{"formula": "gallium nitride (GaN)", "case": "vacancy–iron defect pair (V_Ga–Fe_Ga), M_tot = 3 μ_B at q = +1, M_tot = 2 μ_B at q = 0", "xc": "DD-r2SCAN", "remark": "the spin is unsure; may be a broken-symmetry spin state; the carrier's state changes on the way, so the curve is extrapolated; the carrier changes its orbital on the way; such barriers missed their lab check, and real ones can be far lower", "Marcus barrier for electron capture in charge state +1 [eV]": 2.35}
{"formula": "acid-mediated (H₃O⁺) hydrolytic scission of the Si–O bond in aqueous SiF₃-OAl(OH)₂(H₂O) (a molecular model of aluminum silicate)", "case": "3 additional explicit water molecules, 1 M etchant, associative mechanism", "xc": "ωB97M-V/SMD//B3LYP-D4", "remark": "this method missed its lab check; includes the metal's uptake of water; the metal may hold too few waters; forms with a further bridge, which can be much lower, were left out", "Gibbs free energy of the reactant complex relative to the separated reactants at 25 °C [kJ mol⁻¹]": -27.7, "Gibbs free energy of the first transition state (Si-O bond formation and H transfer) relative to the separated reactants at 25 °C [kJ mol⁻¹]": -7.5, "ΔG of the first intermediate (adduct) vs. separated reactants at 25 °C [kJ mol⁻¹]": -23.8, "free energy of the second transition state (2 hydrogen transfers) with respect to the isolated reactants at 25 °C [kJ mol⁻¹]": 8.7, "G(INT2, adduct) − G(separated reactants) at 25 °C [kJ mol⁻¹]": -13.1, "ΔG‡ for Si-O cleavage with H transfer via TS3 measured from the separated reactants at 25 °C [kJ mol⁻¹]": 14.0}
{"formula": "Si", "case": "zinc–tellurium defect pair (Zn_Si–Te_Si), charge +1, spin 1/2, about Cs symmetry, nucleus: Si with 1 Zn at 2.32 Å and 3 Si at 2.34 Å, 4.04 Å from the atom with the most spin", "xc": "r2SCAN on HSE06 geometries", "remark": "probably depends on the cell's size; rough, as it's sensitive to the k-mesh; the isotropic part lacks core polarization", "Si-29 contact hyperfine constant [MHz]": 5.94, "²⁹Si anisotropic HFCC A_aniso (A∥ = A_iso + 2A_aniso) [MHz]": -1.31}
{"formula": "diamond-cubic Ge", "sg": "Fd-3m", "case": "C on Ge's site next to N on Ge's site, net spin 1 μB at charge -2 and 0 μB at charge -3", "xc": "HISS", "remark": "it has rearranged away from the named sites; one charge is never the lowest (negative U); such barriers missed their lab check, and real ones can be far lower", "height of the crossing point above the initial-state minimum in the configuration coordinate diagram, electron capture at q = -2 [eV]": 0.01, "Marcus barrier for electron capture in charge state -2 [eV]": 0.02, "Marcus barrier for valence-band hole capture by the -3 charge state [eV]": 0.89}
{"formula": "the aqueous cleavage of the Sn-O bond of Sn(CH3)(OH)2-OSn(OH)2CH3 (a cluster model of a tin-oxo resist) by Cl⁻", "case": "3 further explicit waters, etchant at 1 mol/L, a path on which the metal first binds the new group", "xc": "r2SCAN-D4/SMD//B3LYP-D4", "remark": "this method missed its lab check; includes the metal's uptake of water; the metal may hold too few waters; forms with a further bridge, which can be much lower, were left out", "Gibbs free energy of the reactant complex relative to the separated reactants at 25 °C [kJ mol⁻¹]": -15.0, "Gibbs free energy of the first transition state (Sn-Cl bond formation) relative to the separated reactants at 25 °C [kJ mol⁻¹]": -7.6, "Gibbs free energy change ΔG on going from the separated reactants to the second TS (Sn–O scission) at 25 °C [kJ mol⁻¹]": -8.2, "G(product complex) − G(separated reactants) at 25 °C [kJ mol⁻¹]": -21.5}
{"formula": "low-cristobalite SiO₂(101) with 4.9 single silanol groups per square nanometre", "case": "reaction O-SiMe3* + Zr(NMe2)4 → O-Zr(NMe2)3* + SiMe3(NMe2) (inhibitor's displacement; following O-H* + SiMe3(NMe2) → O-SiMe3* + HNMe2; the grafted Si is bonded to one O of the surface), slab model with a 1.63 nm² lateral cell", "xc": "r2SCAN+rVV10", "remark": "the saddle may be that of another motion", "ΔZPE‡ (transition state minus adsorbed state) [eV]": -0.04, "zero-point vibrational contribution to the energy of the activated complex, relative to the separated reactants [eV]": -0.04}
{"formula": "θ-Al₂O₃", "case": "vacancy–fluorine defect pair (V_O–F_O), charge 0, spin 1/2, on the O site with 3 Al at a mean 1.83 Å and the O site with 3 Al at a mean 1.79 Å, about C1 symmetry, nucleus: Al with 5 O at 1.88 to 2.04 Å, 2.84 Å from the atom with the most spin", "xc": "HSE06", "remark": "the isotropic part lacks core polarization", "smallest-magnitude principal component of A(²⁷Al) [MHz]": 554, "aluminum-27 A-tensor principal value ranked second by magnitude [MHz]": 554, "²⁷Al principal hyperfine constant Aii (largest in magnitude) [MHz]": 617}
{"formula": "clean (010) surface of β-Ga₂O₃", "case": "reacted SiH2I2 (split into SiH2 (on O) and 2 × I (on Ga)), at a coverage of 0.73/nm²", "xc": "r2SCAN on r2SCAN+rVV10 geometries", "remark": "the surface is metastable, as it has a lower form; other products may be lower", "vacuum level with the adsorbate relative to that of the adsorbate-free surface [eV]": -0.13}
{"formula": "thermal ALD of RuAl on Al/Ru-terminated RuAl(110) from Ru(acac)2(CO)2, then AlH3(N(CH3)3)", "case": "doses: 10 Pa for 2 s then 100 Pa for 10 s, with 5 s purges, acac: acetylacetonate", "xc": "a mean-field microkinetic model on rev-vdW-DF2 (worse than guessing on published processes)", "remark": "this model missed its lab check; the model has no sink for the precursor's carbon, so any that stays limits growth; the cycles deposit an excess of the co-reactant's metal, with solid Al2O3 favoured; the co-reactant alone keeps depositing its own metal", "net growth per cycle (GPC) of Al at 100 °C [atoms/nm²]": 3.4e+06, "net growth per cycle (GPC) of Ru at 100 °C [atoms/nm²]": 0.00, "net growth per cycle (GPC) of Al at 200 °C [atoms/nm²]": 1.1e+07, "net growth per cycle (GPC) of Ru at 200 °C [atoms/nm²]": 0.018}
{"formula": "rutile GeO₂", "case": "mercury-on-germanium substitution (Hg_Ge), charge +1, spin 1/2, about D2h symmetry, nucleus: Ge with 6 O at 1.86 to 1.94 Å, 3.49 Å from the atom with the most spin, mean of 4 alike", "xc": "DD-PBE0 on HSE06 geometries", "remark": "the isotropic part lacks core polarization", "isotropic component of the germanium-73 hyperfine tensor [MHz]": 0.56, "b(⁷³Ge) (hyperfine tensor with A∥ = a + 2b) [MHz]": -0.06}
{"formula": "otherwise bare amorphous InGaZnO₄ slab carrying 6.0 adsorbed HBr per nm²", "case": "removal of one surface atom as InBr3(g), periodic surface cell, 1.16 nm² in area", "xc": "HSE06//r2SCAN+rVV10", "remark": "not checked against measurements; a rebuilt layer, which a real surface needn't reach; an upper bound; one patch of a glass that a learned potential made", "E_removal (easiest site found, any ligands from the surface) [eV]": 3.43}
{"formula": "AlN(0001), with NH2 on three in four of the top Al atoms and NH3 on the rest, then modified (NH2 replaced by F: 1.0 per nm²)", "case": "recoil ejection of AlF from the surface, E_recoil = 15.69 eV applied to AlF as a whole along the outward surface normal, 3 Al-N surface bonds, Al 2.52 Å below the topmost atom, 1.00 nm² cell, 0 K, single trajectory, desorbing fragment = kicked atoms and any ligands dragged along, minus those lost", "xc": "r2SCAN molecular dynamics", "remark": "may be off, as the trajectory didn't conserve energy well", "restoring force on the departing fragment at 6.7 fs [eV/Å]": 5.83, "restoring force on the departing fragment at 13.72 fs [eV/Å]": 7.65, "restoring force on the departing fragment at 21.63 fs [eV/Å]": 7.31, "restoring force on the departing fragment at 33.61 fs [eV/Å]": 5.34, "restoring force on the departing fragment at 48.61 fs [eV/Å]": 1.43, "restoring force on the departing fragment at 66.61 fs [eV/Å]": 1.63}
{"formula": "iridium oxide (IrO₂)", "sg": "P4₂/mnm, no. 136", "case": "rutile-type structure, shear on (010) along [001], other stresses relaxed", "xc": "r²SCAN", "remark": "run without spin, though a magnetic state lies lower at the highest stress", "relative volume change at 21% shear strain [%]": -0.1, "relative volume change at 24.5% shear strain [%]": 0.0, "relative volume change at 28% shear strain [%]": -0.1, "relative volume change at 31.5% shear strain [%]": -0.2, "relative volume change at 35% shear strain [%]": -0.6, "relative volume change at 38.5% shear strain [%]": -1.0}
{"formula": "pseudomorphic Al0.25Ga0.75N on GaN(0001)", "case": "N atom (bonded to 1 Al at 1.91 Å and 3 Ga at 1.94 to 1.96 Å; 3.2 Å from the defect's centre; 4.1 Å into the Al0.25Ga0.75N from the interface at the N face (000-1) of GaN) at an N vacancy (charge +1; 4.1 Å into the Al0.25Ga0.75N from the interface at the N face (000-1) of GaN) in a stack", "xc": "r2SCAN ΔSCF on HSE06 geometries", "remark": "atoms' shifts narrowly missed their lab check; one small model of the interface; the alloy is an ordered stand-in; includes this model's interface dipole", "N 1s binding energy shift referenced to the average in the interior of defect-free GaN [eV]": 0.32}
{"formula": "amorphous oxide of Ga and Zn in the atomic ratio 5:1", "case": "O atom (neighbours Ga at 1.85 Å (which has 4 O), Ga at 1.86 Å (4 O), Ga at 2.04 Å (5 O)), defect-free, melt-quenched sample 7, broadened by 1 eV, energy scale aligned to the experimental peak of ZnO", "xc": "LAK with a full core hole on r2SCAN geometries", "remark": "such values missed their lab check; a learned potential made the glass", "leading-edge position of the O K-edge XAS at σ_abs = 0.25 Mb [eV]": 532.67, "O K-edge XAS centroid (528–548 eV) [eV]": 538.76, "location of the 1st of 3 maxima in the O K-edge absorption cross-section [eV]": 534.4, "O K-edge absorption peak energy (2nd of 3 peaks) [eV]": 538.0, "O K-edge absorption peak energy (3rd of 3 peaks) [eV]": 544.9}
{"formula": "the second transition state in the aqueous oxidation of the Ge-Si bond of GeH(OH)2-SiH3 (a cluster model of SiGe) by H2SO5", "case": "3 further explicit waters, etchant at 1 mol/L, its parts already together, multistep oxidation; at this point: Ge-Si breaks and H transfer", "xc": "ωB97M-V/SMD//B3LYP-D4", "Wiberg bond index of the Ge–Si bond to the leaving group": 0.78, "intrinsic atomic orbital partial charge on the central germanium atom [e]": 0.87, "partial charge on the leaving silicon from intrinsic atomic orbital analysis [e]": 0.69}
{"formula": "AuAl₂ intermetallic", "sg": "Fm3̄m, no. 225", "case": "isolated [100] wire in vacuum, 1.17 nm in diameter,, 36 atoms per unit cell, composition Al₂₄Au₁₂, T = 300 K, transport along the wire axis", "xc": "PBEsol on rescaled r2SCAN geometries", "remark": "not checked against measurements; partly reconstructed from the ideal cut", "ballistic conductance [G₀]": 7.72, "conductance per unit cross-section in the ballistic limit [×10¹⁵ S/m²]": 0.554, "ratio of ballistic conductance per cross-sectional area to that of the bulk": 0.746, "bulk-normalized conductivity (CRTA, same τ as bulk)": 0.262}
{"formula": "bare zinc-blende ZnS(110)", "case": "O atom (bonded to H and C; donating an H bond to S) of intact adsorbed acetic acid, at a coverage of 0.82/nm²", "xc": "PBEsol ΔSCF on r2SCAN+rVV10 geometries", "remark": "not checked against measurements", "change in oxygen 1s binding energy from that of oxygen bonded to hydrogen and carbon in AcOH vapor [eV]": -0.82}
{"formula": "tungsten selenide (WSe₂)", "case": "selenium recoil atom, 2H stacking, PKA with 3 bonded W, 150-atom cell, 0 K, lattice from r2SCAN+rVV10, launched along [-1 0.24 0.76 0.03] (38° from a bonded neighbour), path 1.0 Å from the Se atom 3.1 Å in front, one trajectory with 27.1 eV recoil energy", "xc": "PBEsol on r2SCAN geometries", "remark": "not checked against measurements", "stored energy E_stored of the displacement damage after structural relaxation [eV]": 6.27}
{"formula": "bare m-ZrO₂(1̄11) surface", "case": "C atom (in C3H5O2; bonded to 2 H and 2 C) of reacted EtCOOH (split into C3H5O2 (on Zr) and H (on O)), at a coverage of 0.75/nm²", "xc": "HSE06 ΔSCF on r2SCAN+rVV10 geometries", "remark": "not checked against measurements; other products may be lower", "core-level C 1s binding-energy shift (relative to C bonded to 2 H and 2 C in gaseous EtCOOH) [eV]": -1.07}
{"formula": "the aqueous cleavage of the Nb-O bond of NbO(OH)2-ONbO(OH)2 (a cluster model of Nb2O5) by water", "case": "3 further explicit waters, in pure water, hydrolysis", "xc": "r2SCAN-D4/SMD//B3LYP-D4", "remark": "this method missed its lab check; includes the metal's uptake of water; the metal may hold too few waters; forms with a further bridge, which can be much lower, were left out", "Gibbs free energy of the reactant complex relative to the separated reactants at 25 °C [kJ mol⁻¹]": -37.4, "ΔGTS relative to the free reactants for Nb–O bond scission at 25 °C [kJ mol⁻¹]": 0.0, "G(product complex) − G(separated reactants) at 25 °C [kJ mol⁻¹]": -11.3}
{"formula": "β-phase Si₃N₄(0001) with mixed surface termination, 6.0 NH₂ plus 6.0 NH per nm²", "case": "etch step (*N)2(*NH)Si(NH2) + HF(g) + H2O(g) → (*N)(*NH)SiF(NH2) + *NH + H2O(g) (HF breaking the Si-N back bond (to *N), with H2O as the proton's relay), periodic surface cell, 1.50 nm² in area", "xc": "rev-vdW-DF2//r2SCAN+rVV10", "remark": "not checked against measurements; a better way to the gas may need less", "ΔE_des of the gaseous product [eV]": 0.53}
{"formula": "Co(0001) clean surface", "case": "reaction F* + BF2* → BF3 (ligand's removal by a reducing agent's fragment; following BF3 → BF2* + F*; the grafted B is bonded to two Co of the surface), slab model with a 0.84 nm² lateral cell", "xc": "transition-state theory on RPBE//r2SCAN+rVV10", "remark": "not checked against measurements", "common logarithm of the reaction rate constant over the barrier (s⁻¹) at T = 100 °C": 7.4, "common logarithm of the reaction rate constant over the barrier (s⁻¹) at T = 200 °C": 8.5, "common logarithm of the reaction rate constant over the barrier (s⁻¹) at T = 300 °C": 9.3, "common logarithm of the reaction rate constant over the barrier (s⁻¹) at T = 400 °C": 9.8}
{"formula": "the gas-phase protolysis B(CH3)3 + HBr → BBr(CH3)2 + CH4", "xc": "ωB97M-V//ωB97X-D3(BJ)", "heat of reaction ΔH at 298 K [kJ mol⁻¹]": -86.7, "reaction Gibbs free energy (T = 100 °C, p = 1 bar) [kJ mol⁻¹]": -87.3, "reaction Gibbs free energy (T = 200 °C, p = 1 bar) [kJ mol⁻¹]": -87.8, "reaction Gibbs free energy (T = 300 °C, p = 1 bar) [kJ mol⁻¹]": -88.1, "reaction Gibbs free energy (T = 400 °C, p = 1 bar) [kJ mol⁻¹]": -88.4}